Calculated properties

ZnTe (F-43m), O on Te's site, neutral, O relaxed off the site, 1e20 defects/cm³, 300 K, relaxation-time approximation / HSE06 (partly with r2SCAN force constants) + T-matrix and Boltzmann transport (remark: the same calculation in r2SCAN missed its lab check) / phonon frequency at 50% cumulative lattice thermal conductivity: 0.88 THz / phonon mean free path at 50% cumulative thermal conductivity: 210 nm
indium mononitride, Ti_In, charge +1, no free-carrier scattering, 1e20 defects/cm³, 300 K, relaxation-time approximation / PBEsol (partly with r2SCAN force constants) + T-matrix and Boltzmann transport (remark: the same calculation in r2SCAN missed its lab check on dopants that give free carriers; the defect's scattering is probably a little low; from a small supercell, whose images affect the defect strongly; the host's gap nearly or wholly closes in this functional) / phonon frequency at 50% cumulative lattice thermal conductivity: 1.6 THz / phonon mean free path at 50% cumulative thermal conductivity: 400 nm